Calculated properties

We ran DFT-PBEsol on SrPb2Bi (P4/mmm) (+1.6% biaxial strain in the (110) plane) and found that its wavenumber of the lowest-lying optical phonon at the Brillouin zone centre (negative if imaginary) is 28.62 cm^-1.
When InNiZnSc (F-43m) is calculated with BLYP, the volume per atom is 17.1 Å³ per atom.
We ran DFT (LDA) on Ga3Al2AsBi4 (Imm2) and found that its density of states within about 0.2 eV of the Fermi energy is 0.078 states/eV per atom.
We ran HSE12 on MnPb2TeO6 (Fm-3m) (remark: not the ground state) and found that its average electron effective mass is 0.33 m_e.